Relaxed structures from a DFT study of interstitial C near the interface of nitrided SiO2 on the polar faces of 4H-SiC

They can include metastable forms and reference structures, such as a clean host or a free molecule. Learned potentials proposed many of the starting structures, and made any amorphous part.

A periodic cell (C84H3N13O62Si122, charge +2), relaxed in r2SCAN:
284
Lattice="11.0972 0 0 -0.4268 11.089 0 -0.4669 -0.38 26.8402" pbc="T T T"
C 7.984 0.694 0.538
C 2.023 2.049 0.712
C 3.292 7.287 0.69
C 0.211 7.936 0.683
C 10.128 2.926 0.802
C 6.337 6.51 0.76
N 5.005 1.369 0.92
C 1.22 5.048 0.866
N 8.383 8.773 0.908
N 5.408 9.556 0.866
N 2.451 10.24 0.939
N 10.544 10.959 0.9
N 7.094 3.6 0.972
N 4.195 4.275 0.974
N 9.253 5.812 1.002
Si 7.105 9.999 1.247
Si 9.728 1.124 1.306
Si 6.68 1.893 1.347
Si 5.029 7.85 1.289
Si 1.997 8.545 1.328
Si 10.052 9.28 1.299
Si 1.577 0.315 1.357
Si 3.756 2.579 1.355
Si 0.765 3.322 1.424
Si 8.777 4.124 1.429
Si 5.842 4.766 1.436
Si 2.948 5.507 1.42
Si 8.053 7.064 1.404
Si 4.14 10.75 1.355
Si -0.155 6.237 1.464
C 1.58 0.37 3.249
C 9.684 1.124 3.213
C 6.711 1.848 3.241
C 4.995 7.766 3.202
C 1.994 8.489 3.227
C 10.129 9.23 3.214
C 7.131 10.021 3.184
C 4.143 10.726 3.247
C 3.713 2.583 3.256
C 0.747 3.326 3.292
C 8.832 4.08 3.299
C 5.856 4.821 3.303
C 2.885 5.559 3.292
C -0.118 6.279 3.316
C 7.98 7.046 3.28
Si 8.838 10.481 3.844
Si 6.277 0.134 3.875
Si 3.287 0.864 3.888
Si 0.3 1.598 3.881
Si 8.407 2.345 3.886
Si 5.425 3.082 3.895
Si 2.454 3.823 3.908
Si 10.548 4.553 3.919
Si 7.557 5.32 3.921
Si 4.584 6.056 3.904
Si 1.592 6.78 3.905
Si 9.691 7.53 3.904
Si 6.701 8.292 3.859
Si 3.71 9.002 3.863
Si 0.723 9.733 3.873
C 6.278 0.13 5.779
C 3.293 0.866 5.785
C 0.303 1.599 5.776
C 8.415 2.343 5.782
C 5.435 3.086 5.787
C 2.451 3.828 5.795
C 10.551 4.562 5.801
C 7.56 5.317 5.803
C 4.583 6.056 5.793
C 1.59 6.784 5.798
C 9.691 7.529 5.792
C 6.698 8.275 5.769
C 3.713 8.998 5.772
C 0.73 9.729 5.773
C 8.839 10.472 5.753
Si 1.586 0.363 6.397
Si 9.694 1.101 6.391
Si 6.711 1.851 6.413
Si 3.732 2.592 6.409
Si 0.741 3.327 6.405
Si 8.838 4.075 6.405
Si 5.856 4.815 6.42
Si 2.881 5.555 6.413
Si -0.123 6.295 6.409
Si 7.983 7.041 6.417
Si 4.999 7.776 6.416
Si 2.012 8.505 6.421
Si 10.121 9.249 6.41
Si 7.133 9.99 6.404
Si 4.145 10.721 6.41
C 1.586 0.362 8.28
C 9.691 1.101 8.273
C 6.707 1.86 8.305
C 3.734 2.601 8.29
C 0.738 3.334 8.288
C 8.829 4.087 8.28
C 5.85 4.819 8.31
C 2.879 5.56 8.294
C -0.132 6.306 8.288
C 7.983 7.042 8.311
C 4.994 7.775 8.31
C 2.007 8.509 8.322
C 10.12 9.257 8.306
C 7.128 9.992 8.3
C 4.14 10.725 8.31
Si -0.113 -0.111 8.939
Si 7.991 0.623 8.937
Si 5.002 1.36 8.943
Si 2.039 2.074 8.892
Si 10.098 2.832 8.87
Si 7.136 3.588 8.939
Si 1.169 5.09 8.894
Si 9.272 5.8 8.937
Si 6.277 6.542 8.947
Si 8.416 8.767 8.944
Si 5.425 9.49 8.95
Si 4.15 4.322 8.951
Si 3.292 7.275 8.961
Si 0.296 8.016 8.957
Si 2.434 10.23 8.959
C 10.086 2.837 10.719
C -0.108 -0.096 10.843
C 7.988 0.634 10.833
C 4.992 1.367 10.836
C 2.046 2.067 10.754
C 7.14 3.599 10.832
C 1.165 5.109 10.755
C 9.272 5.803 10.838
C 6.275 6.547 10.841
C 8.415 8.781 10.837
C 5.414 9.486 10.849
C 4.147 4.33 10.858
C 3.28 7.272 10.867
C 0.279 8.018 10.864
C 2.424 10.231 10.869
Si 0.728 3.34 11.162
Si 9.707 1.148 11.449
Si 7.988 7.053 11.449
Si 1.587 0.398 11.518
Si 6.698 1.878 11.452
Si 3.702 2.605 11.475
Si 8.864 4.069 11.45
Si 5.863 4.827 11.488
Si 2.841 5.545 11.502
Si -0.124 6.28 11.503
Si 4.984 7.757 11.505
Si 1.981 8.5 11.501
Si 10.116 9.285 11.489
Si 7.117 10.004 11.468
Si 4.137 10.732 11.476
C 0.738 3.328 12.885
C 9.727 1.173 13.344
C 6.686 1.887 13.317
C 8 7.062 13.31
C 3.691 2.615 13.378
C 8.905 4.051 13.364
C 5.907 4.836 13.396
C 2.826 5.506 13.435
C 4.97 7.729 13.421
C 1.968 8.489 13.382
C 10.114 9.316 13.394
C 7.111 10.012 13.351
C 4.138 10.717 13.362
C 1.594 0.419 13.503
C -0.125 6.254 13.453
Si 0.357 1.843 13.917
Si 8.406 2.364 13.942
Si 2.212 3.741 13.908
Si -0.372 4.386 13.921
Si 7.663 5.335 13.937
Si 3.682 8.99 13.946
Si 6.254 0.166 13.964
Si 3.334 0.894 14.027
Si 5.423 3.135 14.001
Si 9.677 7.59 13.973
Si 6.699 8.268 13.988
Si 8.804 10.557 13.961
Si 4.553 5.972 14.063
Si 1.568 6.739 14.103
Si 0.716 9.748 14.092
C 0.736 3.303 15.21
O 7.957 5.455 15.548
H 6.708 8.26 15.468
O 3.642 0.98 15.648
O 8.392 2.196 15.579
O 3.486 8.956 15.566
O 8.556 10.742 15.594
N 6.302 0.418 15.704
O 4.556 5.699 15.698
N 9.505 7.784 15.681
N 5.38 3.115 15.755
N 0.733 9.438 15.837
N 1.64 6.808 15.876
Si 7.925 0.758 16.209
Si 5.061 1.479 16.311
H 0.721 3.278 16.299
Si 2.136 8.451 16.317
Si 8.997 6.321 16.439
Si 5.008 4.51 16.732
O 10.371 5.45 16.697
Si -0.629 8.787 16.719
Si 0.617 6.265 17.191
O 6.124 5.175 17.713
O 0.034 7.694 17.736
O 7.914 0.868 17.786
O 3.893 3.955 17.808
O 8.242 6.764 17.766
O 2.603 8.436 17.84
O 9.736 9.689 17.848
O 4.917 1.55 17.927
Si 6.881 6.348 18.515
O 1.154 5.664 18.619
Si 3.989 2.628 18.748
O 5.979 7.688 18.674
O 0.313 0.634 18.808
O 2.522 2.002 18.967
Si 10.018 10.482 19.226
Si 7.635 0.411 19.297
Si 2.49 8.861 19.381
O 6.056 10.346 19.386
O 2.116 10.432 19.406
Si 1.743 0.745 19.568
Si 5.557 8.828 19.735
O 9.027 -0.188 19.821
O 7.426 5.813 19.933
Si 0.685 6.394 20.031
O 3.975 8.761 20.013
O 7.407 1.77 20.141
O 10.136 6.263 20.137
O 1.448 7.845 20.109
O 4.616 2.905 20.203
O -0.371 9.812 20.562
Si 8.8 5.556 20.741
O 8.937 3.936 20.904
O 6.276 8.409 21.146
O 1.422 0.879 21.166
Si 7.907 2.752 21.338
O 1.181 5.649 21.387
Si 5.107 2.722 21.724
Si 0.219 10.687 21.819
O 6.545 3.459 21.885
O 5.414 1.183 22.144
O 8.51 6.222 22.201
O 7.62 10.425 22.189
Si 6.493 9.325 22.429
O 8.622 1.866 22.499
O 3.961 3.214 22.739
O 10.532 0.077 22.756
O 1.26 9.914 22.794
Si 8.991 0.379 23.006
Si 1.261 5.795 22.986
O 5.146 9.901 23.062
O 2.286 6.955 23.44
Si 5.214 0.331 23.496
Si 7.704 6.424 23.546
O 1.783 4.396 23.575
O 6.34 5.588 23.677
O -0.147 6.133 23.705
O 3.663 0.322 23.856
C 7.124 8.243 23.85
Si 3.128 3.662 24.041
Si 2.035 10.378 24.146
O 8.657 0.063 24.569
O 4.575 7.27 24.598
O 6.139 0.831 24.746
O 4.135 4.644 24.849
Si 5.233 5.807 24.848
O 8.62 6.375 24.841
Si 2.987 7.544 24.759
O 2.657 9.099 24.892
O 2.596 2.515 25.043
O 7.106 8.682 24.96
O 1.49 0.091 25.148
Si 10.156 6.003 25.105
O -0.094 2.087 25.204
O 8.238 2.387 25.361
Si 7.591 0.869 25.506
O 10.054 4.424 25.467
Si 1.395 1.62 25.677
Si 9.727 2.879 25.825
O 2.543 6.74 26.108
O -0.303 7.14 26.108
O 6.097 5.88 26.201
H 0.803 4.665 26.616

A periodic cell (C84H3N13O62Si122, charge +2), relaxed in r2SCAN:
284
Lattice="11.0972 0 0 -0.4268 11.089 0 -0.4669 -0.38 26.8402" pbc="T T T"
C 7.96 0.696 0.622
C 2.019 2.064 0.723
C 3.273 7.291 0.695
C 0.194 7.95 0.689
C 10.112 2.939 0.802
C 6.33 6.518 0.756
N 4.997 1.384 0.936
C 1.2 5.061 0.863
N 8.36 8.793 0.904
N 5.396 9.57 0.882
N 10.532 10.983 0.923
N 7.086 3.605 0.974
N 4.182 4.288 0.978
N 9.239 5.827 1.014
N 2.441 10.256 0.95
Si 9.727 1.142 1.346
Si 5.015 7.854 1.285
Si 1.983 8.556 1.334
Si 10.035 9.293 1.301
Si 7.084 9.995 1.297
Si 1.571 0.331 1.371
Si 6.655 1.915 1.388
Si 3.746 2.596 1.37
Si 0.754 3.337 1.428
Si 8.767 4.142 1.439
Si 5.829 4.782 1.436
Si 2.932 5.518 1.426
Si 8.037 7.078 1.41
Si 4.128 10.761 1.372
Si -0.169 6.254 1.47
C 9.676 1.138 3.237
C 4.986 7.775 3.204
C 1.986 8.5 3.233
C 10.119 9.242 3.217
C 7.119 10.028 3.212
C 1.572 0.383 3.26
C 6.7 1.861 3.267
C 3.706 2.595 3.267
C 0.737 3.337 3.296
C 8.823 4.09 3.306
C 5.849 4.83 3.305
C 2.873 5.566 3.296
C -0.127 6.29 3.322
C 7.972 7.059 3.287
C 4.135 10.737 3.26
Si 6.266 0.142 3.895
Si 3.28 0.874 3.9
Si 0.296 1.61 3.896
Si 8.4 2.36 3.905
Si 5.413 3.099 3.91
Si 2.445 3.834 3.916
Si 10.54 4.565 3.927
Si 7.549 5.332 3.926
Si 4.574 6.066 3.907
Si 1.584 6.79 3.91
Si 9.683 7.541 3.91
Si 6.691 8.296 3.873
Si 3.702 9.01 3.869
Si 0.715 9.743 3.879
Si 8.831 10.488 3.86
C 6.273 0.14 5.794
C 3.289 0.876 5.795
C 0.299 1.609 5.787
C 8.41 2.353 5.795
C 5.429 3.097 5.798
C 2.445 3.837 5.801
C 10.547 4.571 5.807
C 7.555 5.326 5.808
C 4.578 6.065 5.796
C 1.586 6.793 5.802
C 9.686 7.539 5.798
C 6.692 8.283 5.78
C 3.709 9.006 5.778
C 0.725 9.738 5.779
C 8.835 10.481 5.764
Si 1.581 0.372 6.405
Si 9.69 1.111 6.401
Si 6.706 1.861 6.425
Si 3.725 2.602 6.417
Si 0.736 3.337 6.413
Si 8.834 4.086 6.412
Si 5.852 4.827 6.426
Si 2.876 5.565 6.418
Si -0.127 6.305 6.414
Si 7.979 7.05 6.423
Si 4.994 7.784 6.422
Si 2.008 8.514 6.426
Si 10.118 9.258 6.418
Si 7.128 9.998 6.414
Si 4.14 10.729 6.42
C 1.586 0.368 8.287
C 9.692 1.108 8.28
C 6.707 1.867 8.313
C 3.734 2.608 8.297
C 0.738 3.341 8.294
C 8.829 4.094 8.285
C 5.85 4.827 8.314
C 2.88 5.567 8.298
C -0.132 6.313 8.291
C 7.983 7.05 8.316
C 4.993 7.782 8.315
C 2.007 8.516 8.326
C 10.121 9.264 8.311
C 7.128 9.998 8.308
C 4.14 10.731 8.317
Si -0.112 -0.105 8.944
Si 7.99 0.63 8.943
Si 5.001 1.367 8.949
Si 2.038 2.08 8.898
Si 10.098 2.84 8.874
Si 7.136 3.596 8.943
Si 1.169 5.098 8.897
Si 9.273 5.808 8.94
Si 8.418 8.774 8.949
Si 4.15 4.33 8.955
Si 6.278 6.55 8.951
Si 3.293 7.281 8.964
Si 0.297 8.023 8.96
Si 5.425 9.497 8.955
Si 2.435 10.236 8.966
C 10.09 2.843 10.721
C -0.102 -0.091 10.847
C 7.993 0.639 10.837
C 4.996 1.372 10.841
C 2.051 2.071 10.76
C 7.143 3.605 10.835
C 1.17 5.114 10.757
C 9.276 5.808 10.838
C 6.281 6.553 10.844
C 8.421 8.787 10.84
C 4.152 4.335 10.861
C 3.285 7.276 10.869
C 0.285 8.022 10.866
C 5.419 9.491 10.853
C 2.429 10.235 10.875
Si 0.732 3.347 11.165
Si 9.713 1.154 11.449
Si 1.593 0.402 11.525
Si 6.703 1.883 11.454
Si 3.707 2.611 11.48
Si 8.868 4.076 11.45
Si 5.868 4.833 11.491
Si 2.847 5.548 11.504
Si -0.12 6.284 11.502
Si 7.993 7.058 11.451
Si 4.989 7.761 11.507
Si 1.986 8.502 11.504
Si 10.125 9.289 11.492
Si 7.123 10.008 11.47
Si 4.143 10.736 11.481
C 0.748 3.328 12.888
C 9.737 1.177 13.339
C 6.695 1.891 13.317
C 8.009 7.066 13.312
C 3.7 2.619 13.383
C 8.912 4.057 13.363
C 5.916 4.841 13.396
C 2.835 5.507 13.434
C -0.121 6.254 13.446
C 4.98 7.73 13.422
C 1.978 8.487 13.383
C 10.129 9.318 13.396
C 7.123 10.014 13.351
C 4.15 10.719 13.367
C 1.605 0.421 13.512
Si 0.365 1.846 13.921
Si 8.417 2.369 13.934
Si 2.22 3.744 13.912
Si -0.366 4.389 13.921
Si 7.671 5.341 13.939
Si 3.693 8.99 13.946
Si 6.27 0.168 13.965
Si 3.348 0.897 14.033
Si 5.434 3.141 14.004
Si 9.686 7.592 13.974
Si 6.708 8.272 13.99
Si 8.819 10.559 13.954
Si 4.561 5.974 14.067
Si 1.57 6.734 14.095
Si 0.733 9.748 14.099
C 0.74 3.309 15.213
O 7.959 5.463 15.55
H 6.718 8.266 15.47
O 8.414 2.206 15.569
O 3.499 8.945 15.565
O 8.584 10.747 15.585
N 6.333 0.422 15.704
O 3.67 0.983 15.651
O 4.567 5.699 15.702
N 9.519 7.788 15.681
N 5.402 3.123 15.756
N 0.761 9.426 15.843
N 1.631 6.783 15.861
Si 7.959 0.767 16.197
Si 5.093 1.483 16.306
H 0.723 3.285 16.302
Si 2.156 8.411 16.308
Si 8.993 6.334 16.445
Si 5.033 4.516 16.74
O 10.36 5.454 16.712
Si -0.61 8.787 16.719
Si 0.617 6.257 17.195
O 6.145 5.188 17.719
O 0.05 7.696 17.737
O 7.995 0.885 17.772
O 3.929 3.955 17.824
O 8.228 6.805 17.757
O 2.661 8.283 17.817
O 9.753 9.701 17.837
O 4.967 1.551 17.921
Si 6.866 6.395 18.513
O 1.154 5.654 18.622
O 5.924 7.713 18.624
Si 3.996 2.601 18.724
O 0.251 0.689 18.837
O 2.518 1.967 18.814
O 2.033 10.372 19.144
Si 10.005 10.49 19.22
Si 7.634 0.41 19.258
Si 2.487 8.828 19.312
O 6.034 10.379 19.272
Si 1.758 0.713 19.442
Si 5.535 8.877 19.681
O 9.002 -0.222 19.834
O 7.412 5.913 19.948
Si 0.684 6.391 20.033
O 3.954 8.85 19.99
O 7.383 1.764 20.099
O 10.137 6.276 20.113
O 1.463 7.838 20.1
O 4.539 2.79 20.224
O -0.341 9.808 20.527
Si 8.792 5.586 20.73
O 8.886 3.951 20.782
O 1.63 0.791 21.069
O 6.293 8.481 21.052
Si 7.863 2.792 21.26
O 1.166 5.655 21.401
Si 5.087 2.635 21.728
Si 0.316 10.691 21.74
O 6.493 3.442 21.837
O 5.452 1.105 22.156
O 8.575 6.139 22.226
O 7.585 10.46 22.206
O 8.603 1.928 22.437
Si 6.593 9.196 22.442
O 10.607 0.26 22.544
Si 9.054 0.437 22.782
O 3.968 3.121 22.767
O 1.239 9.913 22.814
Si 1.273 5.778 23.003
O 5.262 9.78 23.135
O 7.315 8.174 23.415
Si 5.27 0.204 23.48
Si 7.72 6.618 23.485
O 2.325 6.922 23.45
O 1.815 4.372 23.563
O 6.388 5.714 23.667
O -0.118 6.108 23.748
O 3.725 0.22 23.872
Si 3.174 3.673 24.048
Si 2.032 10.358 24.165
C 8.9 -0.224 24.65
O 6.207 0.725 24.735
O 4.577 7.327 24.7
O 4.192 4.689 24.789
Si 5.288 5.872 24.83
O 8.617 6.567 24.811
Si 2.977 7.523 24.79
O 2.562 9.06 24.939
O 9.167 9.974 25.008
O 1.506 0.137 25.131
O 2.654 2.54 25.084
Si 10.095 6.043 25.097
O -0.051 2.151 25.212
O 8.326 2.212 25.302
O 9.905 4.45 25.449
Si 7.549 0.804 25.631
Si 1.433 1.657 25.689
Si 9.735 2.891 25.823
O 2.515 6.702 26.124
O -0.304 7.124 26.13
O 6.126 5.87 26.209
H 0.778 4.69 26.612

A periodic cell (C84H3N13O62Si122, charge +2), relaxed in r2SCAN:
284
Lattice="11.0972 0 0 -0.4268 11.089 0 -0.4669 -0.38 26.8402" pbc="T T T"
C 7.899 9.107 0.379
C 7.927 0.827 0.521
N 8.765 8.33 0.585
C 2.027 2.062 0.703
C 6.361 6.5 0.73
C 3.32 7.271 0.666
C 0.321 7.878 0.663
C 10.147 2.89 0.771
N 5.249 9.64 0.85
N 4.973 1.405 0.926
C 1.243 5.027 0.854
N 2.406 10.258 0.937
N 10.557 10.952 0.885
N 7.086 3.631 0.97
N 4.191 4.287 0.968
N 9.314 5.676 1.018
Si 6.791 10.318 1.24
Si 9.713 1.13 1.305
Si 5.027 7.87 1.272
Si 2.064 8.539 1.339
Si 1.587 0.358 1.363
Si 6.631 1.972 1.361
Si 3.735 2.608 1.368
Si 0.772 3.31 1.424
Si 8.8 4.026 1.444
Si 5.819 4.774 1.44
Si 2.955 5.509 1.427
Si 10.378 9.296 1.373
Si 4.035 10.812 1.375
Si -0.102 6.188 1.474
Si 8.068 6.74 1.47
C 7.122 10.028 3.102
C 1.567 0.384 3.245
C 9.677 1.126 3.195
C 6.693 1.865 3.239
C 4.99 7.78 3.173
C 1.994 8.495 3.223
C 10.118 9.218 3.192
C 3.699 2.602 3.259
C 0.742 3.328 3.285
C 8.83 4.058 3.301
C 5.851 4.832 3.296
C 2.883 5.566 3.288
C -0.109 6.271 3.309
C 8 7.049 3.257
C 4.112 10.751 3.251
Si 6.687 8.291 3.828
Si 8.831 10.496 3.822
Si 6.242 0.16 3.879
Si 3.271 0.888 3.914
Si 0.294 1.607 3.894
Si 8.396 2.337 3.905
Si 5.407 3.095 3.914
Si 2.446 3.833 3.924
Si 10.549 4.542 3.934
Si 7.551 5.288 3.938
Si 4.578 6.065 3.91
Si 1.6 6.78 3.919
Si 9.712 7.509 3.912
Si 3.708 9.015 3.872
Si 0.747 9.749 3.89
C 6.698 8.281 5.731
C 8.829 10.472 5.719
C 6.274 0.132 5.763
C 3.282 0.877 5.79
C 0.293 1.605 5.772
C 8.407 2.343 5.781
C 5.426 3.094 5.788
C 2.442 3.836 5.795
C 10.546 4.565 5.799
C 7.557 5.321 5.797
C 4.579 6.065 5.785
C 1.586 6.79 5.794
C 9.69 7.532 5.777
C 3.708 9.003 5.764
C 0.723 9.735 5.765
Si 1.575 0.374 6.41
Si 9.685 1.104 6.397
Si 6.702 1.859 6.423
Si 3.721 2.604 6.426
Si 0.733 3.333 6.419
Si 8.834 4.077 6.416
Si 5.846 4.824 6.431
Si 2.874 5.562 6.425
Si -0.127 6.298 6.42
Si 7.978 7.049 6.416
Si 4.994 7.784 6.416
Si 2.007 8.509 6.43
Si 10.112 9.255 6.41
Si 7.126 9.993 6.399
Si 4.134 10.728 6.418
C 1.58 0.365 8.277
C 9.686 1.099 8.265
C 6.702 1.859 8.299
C 3.73 2.605 8.29
C 0.733 3.336 8.286
C 8.824 4.087 8.275
C 5.846 4.822 8.306
C 2.877 5.564 8.291
C -0.135 6.309 8.283
C 7.979 7.046 8.297
C 4.994 7.78 8.297
C 2.004 8.513 8.314
C 10.115 9.26 8.292
C 7.125 9.993 8.283
C 4.138 10.728 8.302
Si -0.12 -0.106 8.941
Si 7.983 0.627 8.937
Si 4.994 1.367 8.946
Si 2.031 2.08 8.897
Si 10.091 2.836 8.872
Si 7.128 3.592 8.942
Si 1.162 5.095 8.898
Si 9.265 5.805 8.938
Si 6.271 6.548 8.948
Si 8.409 8.773 8.941
Si 5.419 9.496 8.948
Si 4.142 4.328 8.957
Si 3.288 7.281 8.96
Si 0.289 8.022 8.956
Si 2.428 10.237 8.96
C 2.042 2.07 10.75
C 10.084 2.836 10.715
C -0.111 -0.096 10.837
C 7.986 0.634 10.826
C 4.991 1.368 10.832
C 7.136 3.598 10.828
C 1.163 5.109 10.751
C 9.269 5.803 10.831
C 6.274 6.547 10.835
C 8.413 8.781 10.827
C 5.413 9.487 10.841
C 4.145 4.331 10.856
C 3.279 7.273 10.859
C 0.277 8.02 10.856
C 2.422 10.232 10.862
Si 0.73 3.336 11.162
Si 9.707 1.144 11.445
Si 6.698 1.874 11.45
Si 8.864 4.065 11.447
Si 7.988 7.05 11.444
Si 1.588 0.396 11.512
Si 3.703 2.603 11.472
Si 5.864 4.824 11.487
Si 2.844 5.543 11.499
Si -0.123 6.279 11.498
Si 4.985 7.754 11.499
Si 1.983 8.499 11.494
Si 10.116 9.282 11.484
Si 7.118 10.001 11.462
Si 4.139 10.729 11.47
C 0.732 3.332 12.883
C 9.724 1.173 13.338
C 6.683 1.887 13.314
C 7.997 7.062 13.304
C 7.109 10.012 13.344
C 3.688 2.614 13.375
C 8.9 4.053 13.362
C 5.904 4.835 13.395
C 2.825 5.507 13.431
C -0.129 6.257 13.447
C 4.968 7.727 13.415
C 1.967 8.49 13.373
C 10.111 9.315 13.388
C 4.136 10.716 13.354
C 1.591 0.419 13.495
Si 0.357 1.842 13.909
Si 8.405 2.361 13.936
Si 2.212 3.739 13.9
Si -0.375 4.387 13.913
Si 7.661 5.335 13.934
Si 3.683 8.988 13.935
Si 6.254 0.163 13.957
Si 3.333 0.891 14.015
Si 5.422 3.132 13.999
Si 9.675 7.588 13.968
Si 6.698 8.267 13.979
Si 8.803 10.556 13.954
Si 4.552 5.968 14.062
Si 1.568 6.739 14.09
Si 0.716 9.747 14.079
C 0.735 3.302 15.204
O 7.951 5.459 15.546
H 6.708 8.26 15.46
O 3.638 0.973 15.638
O 8.39 2.192 15.574
O 3.487 8.953 15.557
O 8.554 10.739 15.588
N 6.3 0.414 15.699
O 4.557 5.689 15.701
N 9.502 7.784 15.678
N 5.376 3.11 15.758
N 0.734 9.437 15.825
N 1.64 6.808 15.865
Si 7.923 0.755 16.206
Si 5.056 1.47 16.304
H 0.72 3.276 16.293
Si 2.136 8.452 16.304
Si 8.99 6.324 16.441
Si 5.012 4.505 16.741
O 10.366 5.45 16.696
Si -0.623 8.784 16.71
Si 0.618 6.263 17.176
O 6.122 5.178 17.727
O 0.035 7.689 17.73
O 7.917 0.863 17.786
O 3.907 3.94 17.829
O 8.235 6.766 17.77
O 2.596 8.448 17.831
O 9.759 9.696 17.843
O 4.901 1.525 17.921
Si 6.883 6.348 18.538
O 1.176 5.661 18.599
O 5.977 7.679 18.722
Si 3.994 2.605 18.757
O 0.29 0.651 18.852
O 2.519 2.003 19.01
Si 10.012 10.473 19.232
Si 7.628 0.387 19.292
Si 2.479 8.865 19.371
O 6.036 10.343 19.364
O 2.086 10.432 19.413
Si 1.727 0.747 19.598
O 9.009 -0.233 19.817
Si 5.543 8.837 19.766
O 7.448 5.806 19.95
Si 0.704 6.381 20.011
O 3.954 8.773 20.015
O 10.166 6.215 20.125
O 1.441 7.843 20.101
O 7.422 1.741 20.154
O 4.645 2.848 20.213
O -0.386 9.799 20.578
Si 8.826 5.527 20.749
O 8.947 3.902 20.895
O 1.408 0.859 21.204
O 6.216 8.445 21.186
Si 7.937 2.715 21.349
O 1.232 5.647 21.373
Si 5.143 2.623 21.722
Si 0.204 10.658 21.839
O 6.565 3.374 21.934
O 5.42 1.063 22.116
O 8.602 6.167 22.219
O 7.601 10.423 22.194
O 8.673 1.84 22.512
Si 6.603 9.21 22.532
O 10.533 0.015 22.822
O 4.011 3.116 22.761
O 1.256 9.878 22.809
Si 8.982 0.333 23.008
Si 1.347 5.786 22.964
O 5.325 9.829 23.307
O 2.416 6.913 23.428
Si 5.262 0.26 23.504
Si 7.754 6.625 23.483
O 7.33 8.172 23.504
O 1.856 4.383 23.559
O 6.429 5.706 23.673
O -0.039 6.16 23.718
O 3.706 0.23 23.863
Si 3.208 3.66 24.031
Si 2.037 10.346 24.147
O 8.601 0.069 24.598
O 6.102 0.955 24.744
O 4.222 4.675 24.798
Si 5.321 5.849 24.82
O 8.678 6.544 24.805
O 4.623 7.316 24.766
Si 3.02 7.527 24.78
O 2.587 9.055 24.941
O 1.515 0.118 25.138
O 2.662 2.54 25.075
Si 10.174 6.057 25.052
O -0.046 2.157 25.19
O 8.258 2.458 25.333
Si 7.558 0.972 25.455
O 10.041 4.489 25.471
Si 1.436 1.649 25.652
Si 9.753 2.927 25.789
O 2.522 6.7 26.112
O -0.26 7.167 26.115
O 6.178 5.845 26.205
H 0.82 4.658 26.605
